DFT results

| compound | symmetry | method | remark | total magnetic moment per atom [μ_B/atom] |
|---|---|---|---|---|
| LaThTaO6 | P321 | r²SCAN | - | 0.0 |
| CsPd2As2 | P4/mmm | r²SCAN | the magnetic order is undecided | 0.0 |
| cubic In2IrMg | Fm-3m, no. 225 | r²SCAN | - | 0.0 |
| TlBa2Nb3O10 | P4/mmm | r²SCAN | - | 0.0 |
| Hg4ZrCl5 | Cmmm | r²SCAN+rVV10 | - | 0.0 |
| trigonal FHLi2 | P3m1, no. 156 | r²SCAN | - | 0.0 |
| trigonal Ba2Pt | P-3m1, no. 164 | GGA-PBEsol | - | 0.0 |
| rhombohedral Li2Sn2Te3 | R-3m, no. 166 | r²SCAN | - | 0.0 |
| orthorhombic LiBO2 (lithium metaborate) | Pmc2_1, no. 26 | HSE | - | 0.0 |
| tetragonal Al3W | I4/mmm, no. 139 | r²SCAN | - | 0.0 |
| orthorhombic H3Na2Rh | Immm, no. 71 | r²SCAN | - | 0.0 |
| trigonal Na6H(CN2)2F | P-3m1, no. 164 | HSE | - | 0.0 |